Simulation summary

r2SCAN linear response gives TaFe$_{2}$Ru$_{9}$Ga$_{2}$Al$_{4}$ [C2/m, #12] (transition: Néel) a Curie-Weiss temperature from linear response of -201 K.